First-principles data

formula; space group; system; functional; remark; ionization potential (IP) [eV]
Ga2SeS; P-3m1; (0001) surface, ending in S over Ga, from the bulk band edges; r²SCAN+rVV10; -; 5.67
(10-1) C8H12Li2N2O13 surface; P2_1/m; top layer O, then 2 H, from the bulk band edges; r²SCAN+rVV10; -; 7.17
BaCaMgF6; P-31c; (10-10) surface, ending in Ca (out of CaMg) over 2 F, 2 F, Mg (out of CaMg) and 2 F, from the bulk band edges; DFT (r2SCAN); -; 7.43
La3NS3; Pnma; (101) surface, ending in S (out of LaS2) over LaS (out of LaS2) and La, from the bulk band edges; DFT (r2SCAN); -; 5.17
MgZrNi2Bi2; I-42d; (110) surface, ending in MgZrNi2Bi2 over MgZrNi2Bi2, from the bulk band edges; DFT (r2SCAN); -; 3.87
(001) IrF4 surface; Fdd2; top layer IrF2, then 2 F, from the bulk band edges; DFT (r2SCAN); -; 6.86
(10-1) V2P4S13 surface; P-1; top layer 7 S, then 2 S, from the bulk band edges; r²SCAN+rVV10; -; 5.76
(11-20) LaAlH6 surface; R-3m; top layer 2 H, then LaAlH2, from the bulk band edges; hybrid DFT (HSE06); -; 6.36
(13-3) Cd3Se2S surface; Cc; top layer Cd3Se2S, then Cd3Se2S, from the bulk band edges; hybrid DFT (HSE06); -; 6.38
(110) HfS2 surface; Fd-3m; top layer half a plane of HfS2, then HfS2, from the bulk band edges; hybrid DFT (HSE06); -; 6.88
(0001) CsCu3S2 surface; P-3m1; top layer half a plane of Cs, then S, from the bulk band edges; hybrid DFT (HSE06); -; 3.41
(31-1) Ba2YAg5S6 surface; C2/m; top layer S, then Ag, from the bulk band edges; hybrid DFT (HSE06); -; 5.20
CaNb(PO4)2; C2/m; (11-1) surface, ending in half a plane of CaO2 over O, from the bulk band edges; DFT (r2SCAN); -; 5.41
(10-10) paraelectric hexagonal YMnO3 surface; P6_3/mmc; top layer MnO2, then Y2O2, from the bulk band edges; r²SCAN+U; -; 5.06
Ge3As2Se6; R-3m; (01-18) surface, ending in half a plane of Ge over Se, Ge, Se and As, from the bulk band edges; r²SCAN+rVV10; -; 4.66
(100) Cu2Sc2O5 surface; Pna2_1; top layer O, then Cu, Sc and O, from the bulk band edges; DFT (r2SCAN); -; 5.80
(11-1) Li2SnSe3 surface; Cc; top layer half a plane of Se, then Sn, from the bulk band edges; hybrid DFT (HSE06); -; 7.16
Sr2SmSbO6; P21/c; (001) surface, ending in O over 2 Sr, from the bulk band edges; hybrid DFT (HSE06); 4f levels left out; 5.35
(001) Ba2GeTe2S2 surface; P2_1/m; top layer Ba, then Te and 2 S, from the bulk band edges; hybrid DFT (HSE06); -; 3.93
(010) monoclinic MnSO3·3H2O surface; -; top layer O (out of O2H), then H, H, OH (out of O2H) and S, from the bulk band edges; hybrid DFT (HSE06); -; 6.85
Zn2TeS; Cm; (11-3) surface, ending in Zn2TeS over Zn2TeS, from the bulk band edges; hybrid DFT (HSE06); -; 5.73
(10-1) ordered SnSe0.75S0.25 surface; Pm; top layer Se, then Sn, from the bulk band edges; hybrid DFT (HSE06); -; 5.81
(010) paracostibite CoSbS surface; -; top layer Sb, then Co, from the bulk band edges; hybrid DFT (HSE06); -; 5.53
(110) spinel Tm2MgSe4 surface; -; top layer half a plane of Tm, then Se, from the bulk band edges; hybrid DFT (HSE06); 4f levels left out; 6.17